Compound & Symmetry & System & Method & Work function [eV] \\
\hline
Zr2Os3Zn & P63/mmc & (10-11) surface & r²SCAN & 3.70 \\
Lu₄TiN₅ & I4/m, no. 87 & (3 1 0)-oriented surface & r²SCAN & 2.21 \\
MnFe₂ & I4/mmm, no. 139 & (1 1 0)-oriented surface & r²SCAN & 4.57 \\
Pd2GaAs & Pmn21 & (100) surface & r²SCAN & 4.73 \\
Ta11Te4 & P2/m & (001) surface & r²SCAN & 4.54 \\
Ca₂Mn₂C₃ & C2/m, no. 12 & (0 0 1)-oriented surface & r²SCAN & 1.74 \\
Co4IrGa8 & P4/mmm & (111) surface & r²SCAN & 4.45 \\
NbFeGe & Pnma, no. 62 & (0 1 3)-oriented surface & r²SCAN & 4.37 \\